Calculated properties

defect complex V_O + 2 H near the heterointerface of an amorphous HfO₂ film on amorphous In₂O₃ (z = 0.0 Å into amorphous HfO₂, with z = 0 at interface 1) was studied in hybrid DFT (HSE06) (remark: one site in one model; one charge is only metastable; the glass itself may hold the carrier; the passivant doesn't stay bonded at the defect; a nearby site is lower; a lower state of another sort isn't counted; its depth differs with its charge; this method missed its lab check), where its transition level above valence band of amorphous In2O3 (+4/+2) equals 2.46 eV.